First-principles data

Task: estimate the r2SCAN result for SrMg2Al2N4 (Cm).
Answer: effective mass of conduction electrons along a direction inclined 10° to the reciprocal lattice vector a* 0.31 m0, effective electron mass in the b direction 0.32 m0 and electron effective mass along a direction 10° from [001] 0.33 m0